| formula | space group | case | theory | remark | result |
|---|---|---|---|---|---|
| Ag2InSc | Fm-3m, no. 225 | neutral Ag vacancy defect (Vac_Ag), calculated in a cell of 64 atoms | WC | doubtful | D(E) averaged from about 0.4 eV below to about 0.4 eV above EF 0.467 states/eV per atom |
| Co7CuNi2 | P3m1, no. 156 | - | DFT (r2SCAN) | - | D(E) averaged from about 0.4 eV below to about 0.4 eV above EF 0.731 states/eV per atom; spin polarization ratio near the Fermi energy -63.49 %; largest on-site spin moment 1.913 Bohr magnetons |
| InRu3Zr2 | P4/mmm, no. 123 | - | DFT (r2SCAN) | - | D(E) averaged from about 0.4 eV below to about 0.4 eV above EF 0.379 states/eV per atom |
| Heusler AlCu2Ti | - | - | MS-B86bl | - | D(E) averaged from about 0.4 eV below to about 0.4 eV above EF 0.423 states/eV per atom |
| AsMgRu | P4/nmm, no. 129 | neutral Mg vacancy defect (Vac_Mg), calculated in a cell of 24 atoms | SG4 | - | D(E) averaged from about 0.4 eV below to about 0.4 eV above EF 0.423 states/eV per atom |
| NaTlSbCl6 | P312 | - | DFT-PBEsol | - | D(E) averaged from about 0.4 eV below to about 0.4 eV above EF 0.278 states/eV per atom |
| YZn9Zr2 | C2/m, no. 12 | Ta dopant on a Zr site (Ta_Zr), on 1 of 6 sublattice sites | hybrid DFT (HSE06) | - | D(E) averaged from about 0.4 eV below to about 0.4 eV above EF 0.503 states/eV per atom |
| Nb2PdS6 | C2/m, no. 12 | - | rev-vdW-DF2 | - | D(E) averaged from about 0.4 eV below to about 0.4 eV above EF 0.167 states/eV per atom |
| Fe4Pt | I4/m | Co substituting for Pt, 1 in 5 | hybrid DFT (HSE06) | - | D(E) averaged from about 0.4 eV below to about 0.4 eV above EF 0.311 states/eV per atom; spin polarization ratio near the Fermi energy -27.73 %; total magnetic moment per cell 63.06 Bohr magnetons; largest on-site spin moment 3.160 Bohr magnetons |
| Hf2Se10Sn2Zr | P-1, no. 2 | neutral Se vacancy defect (Vac_Se) (next to 1 Sn and 2 Zr), calculated in a cell of 30 atoms | DFT (LDA) | - | D(E) averaged from about 0.4 eV below to about 0.4 eV above EF 0.218 states/eV per atom |
| Zr2Ti2GeSi | P4mm | neutral Si-on-Ge antisite, 24-atom cell | DFT-PBEsol | - | D(E) averaged from about 0.4 eV below to about 0.4 eV above EF 0.826 states/eV per atom |
| GaRu5Zr4 | P4/mmm, no. 123 | neutral antisite Zr on the Ru sublattice (Zr_Ru) (site 1 of 3), calculated in a cell of 40 atoms | r2SCAN+SOC | - | D(E) averaged from about 0.4 eV below to about 0.4 eV above EF 0.445 states/eV per atom |
| Zr4CN3 | P-1 | - | HISS | - | D(E) averaged from about 0.4 eV below to about 0.4 eV above EF 0.233 states/eV per atom |
| Ca4Ga3Mg | P4/mmm, no. 123 | Hg dopant on a Ga site (Hg_Ga) (site 1 of 3), on 1 of 12 sublattice sites | HISS | - | D(E) averaged from about 0.4 eV below to about 0.4 eV above EF 0.358 states/eV per atom |
| Ni4Si | I4/m, no. 87 | - | HSE12s | - | D(E) averaged from about 0.4 eV below to about 0.4 eV above EF 0.632 states/eV per atom |
| AlFe3Ga | R-3m, no. 166 | - | SOGGA | - | D(E) averaged from about 0.4 eV below to about 0.4 eV above EF 0.743 states/eV per atom; spin polarization ratio near the Fermi energy -25.19 %; largest on-site spin moment 1.845 Bohr magnetons |